DFT results

Compound, Symmetry, Theory, Result
Rb2Np3O10, #139, r²SCAN, V/N 15.3 Å³/atom
Lu2Co15Cu2, #166, r²SCAN, density ρ 9.51 g/cm3; signed distance to the hull of all other phases (positive above) 31 meV/atom; cohesive energy 4.66 eV/atom; total density of states (TDOS) at EF 0.65 per eV per atom